First-principles data

We ran r2SCAN meta-GGA on the W$_{2}$La$_{2}$O$_{9}$(010) surface in No. 60 and found that its E$_{vac}$ − E$_{VBM}$ is 7.02 eV.
When the NbKO$_{2}$(0001) surface in No. 187 is calculated with r2SCAN meta-GGA, the E$_{vac}$ − E$_{VBM}$ is 2.69 eV.
When the Ruddlesden–Popper SnCs$_{2}$I$_{2}$Cl$_{2}$(001) surface is calculated with r2SCAN+rVV10, the E$_{vac}$ − E$_{VBM}$ is 4.59 eV.
When the Sn$_{2}$Ca$_{3}$O$_{7}$(010) surface in No. 62 is calculated with r2SCAN meta-GGA, the E$_{vac}$ − E$_{VBM}$ is 4.91 eV.
When the Ga$_{3}$NaO$_{5}$(100) surface in No. 12 is calculated with r2SCAN meta-GGA, the E$_{vac}$ − E$_{VBM}$ is 5.47 eV.
We ran r2SCAN+U on the KNiH$_{9}$C$_{2}$O$_{10}$(010) surface in No. 2 and found that its E$_{vac}$ − E$_{VBM}$ is 5.35 eV.
When the WNdN$_{3}$(010) surface in No. 29 is calculated with r2SCAN meta-GGA (remark: 4f levels left out), the E$_{vac}$ − E$_{VBM}$ is 5.42 eV.
When the Ta$_{2}$ZnN$_{4}$(100) surface in No. 227 is calculated with r2SCAN meta-GGA, the E$_{vac}$ − E$_{VBM}$ is 5.00 eV.
When the SnHf$_{2}$K$_{2}$O$_{7}$(001) surface in No. 62 is calculated with r2SCAN meta-GGA, the E$_{vac}$ − E$_{VBM}$ is 5.39 eV.
When the ZnCuAgGeO$_{4}$(110) surface in No. 82 is calculated with r2SCAN+rVV10, the E$_{vac}$ − E$_{VBM}$ is 5.26 eV.
When the In$_{2}$Ba$_{2}$Te$_{3}$(10$\bar{1}$7) surface in No. 166 is calculated with r2SCAN+rVV10, the E$_{vac}$ − E$_{VBM}$ is 3.62 eV.
We ran r2SCAN+rVV10 on the CdLu$_{2}$Se$_{4}$(110) surface in No. 74 and found that its E$_{vac}$ − E$_{VBM}$ is 5.79 eV.
When the (100) surface plane of VO$_{2}$F (vanadium dioxyfluoride) in No. 14 is calculated with r2SCAN+rVV10, the E$_{vac}$ − E$_{VBM}$ is 8.88 eV.
We ran r2SCAN meta-GGA on the La$_{2}$SiO$_{3}$S$_{2}$(110) surface in No. 87 and found that its E$_{vac}$ − E$_{VBM}$ is 5.76 eV.
When the In$_{2}$ScTl$_{3}$Se$_{6}$(110) surface in No. 140 is calculated with r2SCAN+rVV10, the E$_{vac}$ − E$_{VBM}$ is 5.02 eV.
When the Mo$_{4}$Au$_{2}$S$_{9}$(001) surface in No. 4 is calculated with r2SCAN+rVV10, the E$_{vac}$ − E$_{VBM}$ is 5.00 eV.
We ran r2SCAN meta-GGA on the TaTeI$_{3}$(010) surface in No. 15 and found that its E$_{vac}$ − E$_{VBM}$ is 5.20 eV.
We ran r2SCAN+U+rVV10 on the (001) surface plane of Cu$_{2}$V$_{2}$O$_{7}$ (copper(II) pyrovanadate) in No. 5 and found that its E$_{vac}$ − E$_{VBM}$ is 7.17 eV.
We ran r2SCAN meta-GGA on the (110) surface of La3Al5O12 in Ia-3d and found that its E$_{vac}$ − E$_{VBM}$ is 6.13 eV.
When the (100) surface of ThSiS4 in I41/amd is calculated with r2SCAN meta-GGA, the E$_{vac}$ − E$_{VBM}$ is 6.33 eV.
When the (010) surface plane of ThP$_{2}$O$_{7}$ (thorium pyrophosphate) in No. 19 is calculated with r2SCAN meta-GGA, the E$_{vac}$ − E$_{VBM}$ is 7.43 eV.
We ran r2SCAN meta-GGA on the Al$_{3}$SbTe$_{6}$(11$\bar{2}$0) surface in No. 163 and found that its E$_{vac}$ − E$_{VBM}$ is 5.44 eV.
We ran r2SCAN meta-GGA on the Ga$_{2}$ZnSiAs$_{4}$(102) surface in No. 121 and found that its E$_{vac}$ − E$_{VBM}$ is 5.22 eV.
When the Y$_{2}$TeO$_{6}$(120) surface in No. 19 is calculated with r2SCAN meta-GGA, the E$_{vac}$ − E$_{VBM}$ is 6.24 eV.